Formula, Symmetry, Case, Theory, Remark, (0/-1) transition level above the bulk valence band maximum for the defect in bulk material [eV]
cubic gallium arsenide, F-43m, "Ga-site Ni at the Ga core of the 90° Lomer dislocation, Burgers vector 1/2⟨110⟩, line along ⟨110⟩, glide plane (001), core structure: 5/7 ring, one defect per 16.0 Å of line", r²SCAN, not checked against measurements; the crystal between the cell's cores is strongly sheared, 0.29
hexagonal silicon carbide, P63mc, "substitutional Cl on the C site at the C-core 90° Shockley partial in the basal plane, 4H polytype, Burgers vector 1/3⟨1-100⟩, line along ⟨11-20⟩, glide plane (0001), core structure: glide set, with the double-period reconstruction, one defect per 12.3 Å of line", r²SCAN, not checked against measurements, 2.45